First-principles data

Task: estimate the PBEsol result for Sc<sub>2</sub>Fe<sub>3</sub>Ir (space group #166) (parallel (FM) spin order).
Answer: density of electronic states g(E) within roughly 0.2 eV on either side of the Fermi level 0.965 states/eV per atom, spin polarisation in the vicinity of the Fermi level -3.72 % and maximum local spin moment 1.709 μ_B

Q: What does r²SCAN give for HfZr<sub>2</sub>VN<sub>4</sub> (space group #5) (ferromagnetic (110) planes stacked antiferromagnetically)?
A: The net magnetization is 0.00 μB/atom.